First-principles data

formula  space group  system  method  density of states within about 0.4 eV of the Fermi energy [states/eV per atom]
mu-phase Ta₇Ni₆  -  point defect W(Ta) (15-fold site), 1 in 28  HSE06  0.629
trigonal Zr₂Si  P31m, #157  -  r2SCAN  0.736
rhombohedral CuGeAsTe  R3m, #160  point defect Asᵢ⁰, 28-atom cell  rev-vdW-DF2  0.385
L10 AuCu  P4/mmm, #123  point defect Sb(Cu), 1 in 16  HSE06  0.230
monoclinic Ca₃Mg₄Ge₄  C2/m, #12  -  HSE06  0.097
tetragonal Ba₂Ti₅O₉  P4/mmm, #123  point defect Hᵢ⁰, 32-atom cell  HSE06  0.205
tetragonal Ba₄ZnIn₂  I4/mmm, #139  point defect Ga(In), 1 in 8  HSE06  0.795
La6In2CO  Fm-3m  Zn substituting for In, 1 in 8  HSE06  0.450